Computed values

When AsFe3 [Pm-3m, #221] is calculated with optB88-vdW, the elastic Debye temperature is 329.1 K.

We ran SevenNet-0 (machine-learned potential) on Al3AsGa3N5 [Pmm2, #25] (remark: doubtful: it relaxed to a cell whose proportions differ from the given one's by over 8%) and found that its elastic Debye temperature is 508.3 K.

When Br2ClCs2IPd [Pm, #6] is calculated with HSE06, the elastic Debye temperature is 107.5 K.

When Cu3Rh5 [Cmmm, #65] is calculated with HSE12s, the elastic Debye temperature is 391.7 K.

When Ba4O7Ru2S [C2/m, #12] is calculated with PBEsol, the elastic Debye temperature is 336.1 K.

When Ge2O7Pb3 [R-3c, #167] is calculated with PBEsol, the elastic Debye temperature is 157.9 K.

When Ni3Ag3Ga2 [Pmmm] (on the lattice of Ni3Cu3Ga2) is calculated with r2SCAN, the elastic Debye temperature is 434.8 K.

We ran r2SCAN on BeCdO4Si [I-4, #82] and found that its elastic Debye temperature is 526.1 K.

We ran r2SCAN on Ca2Sc3Se6 [C2/m, #12] (at the lattice parameters of Ca2Sc3S6) and found that its elastic Debye temperature is 384.7 K.

When Cu3Pt5 [Cmmm, #65] is calculated with r2SCAN, the elastic Debye temperature is 278.9 K.

We ran EAM (force field) on MoTa2Ti [F-43m, #216] and found that its elastic Debye temperature is 313.7 K.

We ran HSE06 on GaNbO4 [Cmmm] and found that its elastic Debye temperature is 646.6 K.

When Sn3Te4 [C2/m] is calculated with PBEsol, the elastic Debye temperature is 100.6 K.

We ran r2SCAN on Br2ClCs2INi [Pm, #6] (at the lattice parameters of Cs2PtIClBr2) and found that its elastic Debye temperature is 117.7 K.

We ran PBEsol on Cu3SSe3V [R3m, #160] and found that its elastic Debye temperature is 265.7 K.

We ran PET-OMat-S (machine-learned potential) on PbSe2Sr [P4/mmm, #123] and found that its elastic Debye temperature is 213.7 K.

We ran PET-OMAD-S (machine-learned potential) on GaIn3P2Sb2 [Amm2, #38] and found that its elastic Debye temperature is 229.1 K.

We ran r2SCAN on HfNbAg [I4mm] and found that its elastic Debye temperature is 217.6 K.

We ran PET-OMat-S (machine-learned potential) on MnSnZn4 [R3m, #160] (remark: doubtful) and found that its elastic Debye temperature is 163.7 K.

When Cu4Ge4Y3 [Immm, #71] is calculated with r2SCAN, the elastic Debye temperature is 411.1 K.

We ran PET-MAD-S 1.6 (machine-learned potential) on Ga4AlSb2As3 [Imm2] and found that its elastic Debye temperature is 298.7 K.

We ran r2SCAN on Ti2MoGe6 [C222] (on the lattice of V2MoGe6) and found that its elastic Debye temperature is 547.4 K.

We ran PBEsol on BrClIY [P-1, #2] and found that its elastic Debye temperature is 140.7 K.

When Ge4HfRu4Zr2 [Immm, #71] is calculated with PBEsol, the elastic Debye temperature is 361.1 K.

When Mg4O7Zn3 [R3m, #160] is calculated with MACE-MPA-0+D3(BJ) (machine-learned potential), the elastic Debye temperature is 662.0 K.

We ran SG4 on RbAlBiH [P3m1] and found that its elastic Debye temperature is 189.6 K.

When InO3Si [P-31m, #162] is calculated with PBEsol, the elastic Debye temperature is 477.3 K.

We ran PBEsol on D022 zirconium trialuminide and found that its elastic Debye temperature is 582.6 K.

We ran MACE-MPA-0 (machine-learned potential) on CoMoPt6 [P4/mmm, #123] (remark: not the ground state) and found that its elastic Debye temperature is 314.7 K.

We ran PBEsol on IrGa [Pnma] and found that its elastic Debye temperature is 253.0 K.

We ran PBEsol on AuHf4Pt3 [Pm, #6] and found that its elastic Debye temperature is 231.0 K.

When Ag2AlTi [P4/mmm, #123] is calculated with r2SCAN, the elastic Debye temperature is 336.2 K.